Computed values

La₂ZrS₅ [Pnma], free holes; r2SCAN+SOC; thermopower at 600 K for a doping level of 1e+18 cm⁻³ 541 μV K⁻¹; thermopower at 600 K for a doping level of 1e+19 cm⁻³ 345 μV K⁻¹; thermopower at 600 K for a doping level of 1e+20 cm⁻³ 174 μV K⁻¹; thermopower at 600 K for a doping level of 1e+21 cm⁻³ 78 μV K⁻¹
CaMgNiF₆ [P3̄1c]; r2SCAN+U; vibrational free energy F_vib at T = 50 K 53 meV/atom; vibrational free energy F_vib at T = 100 K 52 meV/atom; vibrational free energy F_vib at T = 200 K 42 meV/atom; vibrational free energy F_vib at T = 298 K 23 meV/atom; vibrational free energy F_vib at T = 600 K -72 meV/atom; vibrational free energy F_vib at T = 1000 K -257 meV/atom